When an O atom (bonded to 2 In, 1 Ga and 1 Zn; 2.57 Å from the defect) at an O vacancy holding one H (charge +1; as H on metal; the missing O was bonded to 1 In, 1 Ga and 2 Zn; nearest metals Zn at 1.7 Å, Zn at 1.9 Å, Ga at 2.2 Å, In at 2.5 Å and Zn at 3.1 Å) in amorphous InGaZnO4 of low density (4.75 g/cm³) is calculated with HSE06 on r²SCAN geometries (remark: such values missed their lab check; a learned potential made the glass), the C_Q (e²qQ/h) of ¹⁷O is 4.93 MHz.
When an O atom (bonded to 1 In, 1 Ga and 1 Zn; 4.00 Å from the defect) at interstitial H (charge -1; as a hydroxyl; nearest metals Ga at 2.4 Å, In at 2.5 Å, In at 2.6 Å, Zn at 2.7 Å and In at 3.0 Å) in amorphous In-Ga-Zn-O (In:Ga:Zn = 2:1:1) is calculated with r²SCAN (remark: such values missed their lab check; a learned potential made the glass; it may ionize in a larger cell; metals trap two of the electrons, and in HSE06 such forms are almost never as stable as charge +1; the sign means little, as η is near 1), the C_Q (e²qQ/h) of ¹⁷O is -4.72 MHz and the electric-field-gradient (EFG) asymmetry η is 0.95.